First-principles data

Ga$_{3}$AlO$_{6}$ in Cm
functional: DFT-PBE
mean electron mass: 0.26 m_e

In$_{5}$GaAs$_{2}$P$_{4}$ in P1, -3% [010] uniaxial strain
functional: DFT-PBEsol
mean electron mass: 0.04 m_e

YGaAlN3 in P21, +1.6% uniaxial strain along [010]
functional: DFT-PBE
mean electron mass: 0.78 m_e

Na$_{2}$BaMgPNO$_{8}$ in P3
functional: DFT-PBE
mean electron mass: 0.62 m_e